First-principles data

ZrVO4 in P2/c
functional: r²SCAN+U
formation energy relative to the convex hull: 5 meV atom⁻¹
density: 5.48 g/cm3